Simulation summary

[vdW-DF3-opt2] Sc4GaC2Sb (space group P-6m2), (11-20) surface, 8.3 Å film: work function = 3.2 eV
[PBEsol] YB6 (space group Pm-3m), C substituting for B, 1 in 24: substitution energy = 1.2 eV
[SCAN] CSnTi2 (space group C2/m, monoclinic): calculated band gap = 0.0 eV
[PBEsol] TaCr2 (space group Fd-3m), Mg substituting for Ta, 1 in 8: substitution energy = 1.4 eV